DFT results

crystal & space group & case & method & remark & result \\
\hline
hydrogen-covered 2×1 silicon (001) surface & - & band of the Si-H stretch of SiH bonded to Ge and two Si (one mode per cell) at the reacting site after the step H* + H* → H2(g) (with one atom from each of two neighbouring top atoms that aren't dimerised (SiH-H and GeH-H); each site atom also has an outer H), 2.4 nm² cell & rev-vdW-DF2 & the product may have lower forms & harmonic wavenumber 2083 cm-1 \\
amorphous SiO2 with 4.1 OH per nm² & - & band of the antisymmetric C-H stretch of CH3 bonded to N (the highest in wavenumber of 3 such; one mode per cell) at the reacting site after the step O-H* + O-Hf(C5H5)(NMe2)2* → (O)2Hf(C5H5)(NMe2)* + HNMe2 (earlier: HfCp(NMe2)3 binds at O-H and loses NMe2 as HNMe2), 1.5 nm² cell & rev-vdW-DF2 & such values missed their lab check in r2SCAN+rVV10; one small patch, and a learned potential made the glass; the product may have lower forms & harmonic wavenumber 3022 cm-1 \\
4H-SiC & P63mc & interstitial C next to interstitial N, 4H polytype, charge +1, Cs symmetry, local vibrational mode: the 2nd highest of 5 & r2SCAN & - & harmonic wavenumber 1403 cm-1; harmonic wavenumber (¹³C in place of ¹²C at the defect's C) 1379 cm-1; harmonic wavenumber (¹³C in place of ¹²C at a C 1.34 Å from the defect's C) 1383 cm-1 \\
β-Si$_{3}$N$_{4}$(0001) (NH$_{2}$: 6.0 nm⁻², NH: 6.0 nm⁻²) & - & band of the Si-N stretch of NH2 bonded to Mo and Si (mixed with the motion of the slab's own bonds; one mode per cell) at the reacting site after the step Mo(CO)6 → Mo(CO)5* + CO, 1.5 nm² cell & PBEsol & such values missed their lab check in r2SCAN+rVV10; the product may have lower forms & harmonic wavenumber 773 cm-1 \\